r2SCAN-D4//ωB97X-D3(BJ) run on gas-phase protolysis PtH2(MeCp)(CH3) + H2 → PtH3(MeCp) + CH4 (remark: the same calculation in ωB97M-V missed its lab check on transition metals' reaction enthalpies) finished: enthalpy change from reactants to products at 298 K = -78.5 kJ mol⁻¹
PW6B95-D3(BJ)//ωB97X-D3(BJ) run on the gas-phase oxidative addition TaHCp2 + HBr → TaH2Cp2Br (remark: the same calculation in ωB97M-V missed its lab check on transition metals' reaction enthalpies; strong spin-orbit coupling is left out) finished: enthalpy change from reactants to products at 298 K = -216.1 kJ mol⁻¹
ωB97M-V//ωB97X-D3(BJ) run on gas-phase abstraction from TaI5 by GeH3 to form TaI4 and GeH3I (remark: this method missed its lab check on transition metals' reaction enthalpies; strong spin-orbit coupling is left out) finished: enthalpy change from reactants to products at 298 K = -124.1 kJ mol⁻¹, ΔG_rxn (100 °C, 1 bar) = -128.8 kJ mol⁻¹, ΔG_rxn (200 °C, 1 bar) = -130.2 kJ mol⁻¹, ΔG_rxn (300 °C, 1 bar) = -131.6 kJ mol⁻¹, ΔG_rxn (400 °C, 1 bar) = -133.0 kJ mol⁻¹
r2SCAN-D4//ωB97X-D3(BJ) run on gas-phase abstraction Ti(CH3CH(CH3)O)4 + H → Ti(CH3CH(CH2)O)(CH3CH(CH3)O)3 + H2 (remark: the same calculation in ωB97M-V missed its lab check on transition metals' reaction enthalpies) finished: enthalpy change from reactants to products at 298 K = -20.6 kJ mol⁻¹
ωB97M-V//ωB97X-D3(BJ) run on the gas-phase oxidative addition Rh(C2H4)(acac) + CH3OH → RhH(C2H4)(CH3O)(acac), acac: acetylacetonate (remark: this method missed its lab check on transition metals' reaction enthalpies) finished: enthalpy change from reactants to products at 298 K = -30.2 kJ mol⁻¹, ΔG_rxn (100 °C, 1 bar) = 33.6 kJ mol⁻¹, ΔG_rxn (200 °C, 1 bar) = 50.9 kJ mol⁻¹, ΔG_rxn (300 °C, 1 bar) = 68.1 kJ mol⁻¹, ΔG_rxn (400 °C, 1 bar) = 85.0 kJ mol⁻¹
PW6B95-D3(BJ)//ωB97X-D3(BJ) run on gas-phase formation of W(CH3O)Br4 and HBr from WBr5 and CH3OH by protonolysis (remark: the same calculation in ωB97M-V missed its lab check on transition metals' reaction enthalpies; strong spin-orbit coupling is left out) finished: enthalpy change from reactants to products at 298 K = -36.0 kJ mol⁻¹
ωB97M-V//ωB97X-D3(BJ) run on gas-phase protolysis Ru(CH3)Cp(CO)2 + HCOOH → Ru(HCOO)(CH3)(CO)2 + CpH (remark: this method missed its lab check on transition metals' reaction enthalpies) finished: enthalpy change from reactants to products at 298 K = 98.2 kJ mol⁻¹, ΔG_rxn (100 °C, 1 bar) = 93.9 kJ mol⁻¹, ΔG_rxn (200 °C, 1 bar) = 92.4 kJ mol⁻¹, ΔG_rxn (300 °C, 1 bar) = 91.0 kJ mol⁻¹, ΔG_rxn (400 °C, 1 bar) = 89.5 kJ mol⁻¹
CCSD(T)//ωB97X-D3(BJ) run on gas-phase formation of Ga(NH2)2F and HF from Ga(NH2)F2 and NH3 by protonolysis finished: enthalpy change from reactants to products at 298 K = 37.3 kJ mol⁻¹